Simulation summary

N on Si's site near the interface of pseudomorphic Si0.5Ge0.5 on Si(001), distance from interface 1 into the Si: 3.1 Å
functional: TASK
remark: one site in one model; one charge is only metastable; the same calculation in HSE06 missed its lab check
transition level above valence band of Si0.5Ge0.5 (+1/0): -0.34 eV

regular Si–Si bond with a single additional F atom, near the SiO2/Si-strained Si0.5Ge0.5(001) interface, 1.6 Å from interface 1 on the Si0.5Ge0.5 side
functional: hybrid DFT (HSE06)
remark: one site in one model; a metastable level; the passivant doesn't stay bonded at the defect; its depth differs with its charge; this method missed its lab check
transition level above valence band of Si0.5Ge0.5 (+1/0): 0.49 eV
transition level above valence band of Si0.5Ge0.5 (0/-1): 0.24 eV